* I-doped wurtzite CdSe (P6₃mc) with 6.25% of the Se sites replaced by I (1.1×10²¹ cm⁻³), neutral dopants in a periodic supercell, lattice constants fixed at the undoped r2SCAN+rVV10 values, without SOC: LAK on r2SCAN geometries (remark: the same calculation in HSE06 missed its lab check) E_F relative to the VB edge 2.860 eV, upward shift of the absorption onset energy 1.472 eV, electron optical effective mass 0.478 m_e, unscreened plasma energy ħω_p 1.78 eV
* rhombohedral InGaZnO₄ (R3m) with Ce substituting for 11.1% of the In (1.4×10²¹ dopants per cm³), crystalline, separate Ga and Zn layers, periodic dopants (q = 0), undoped r2SCAN cell, w/o SOC: TASK on r2SCAN geometries (remark: the same calculation in HSE06 missed its lab check; dopant states pin the Fermi level, so the carrier count is an estimate) E_F relative to the VB edge 3.442 eV, upward shift of the absorption onset energy 0.776 eV, electron optical effective mass 0.367 m_e, unscreened plasma energy ħω_p 1.26 eV
* P-4m2 GaAlAs₂ with 6.8×10²⁰ Te atoms/cm³ occupying 3.12% of the As positions, periodically doped ordered alloy, neutral impurities, r2SCAN cell parameters from before doping, excluding SOC: TASK on r2SCAN geometries (remark: the same calculation in HSE06 missed its lab check; the sampled k-points may miss some valleys) E_F relative to the VB edge 2.433 eV, electron optical effective mass 0.337 m_e, unscreened plasma energy ħω_p 1.67 eV
* BAs (F-43m) at a substitutional Te doping level of 5.7×10²⁰ cm⁻³ (As-site dopant fraction x = 1.56%), non-SOC calculation, ordered array of neutral impurities, host at its undoped r2SCAN lattice constants: TASK on r2SCAN geometries (remark: the same calculation in HSE06 missed its lab check) E_F relative to the VB edge 1.736 eV, electron optical effective mass 0.315 m_e, unscreened plasma energy ħω_p 1.58 eV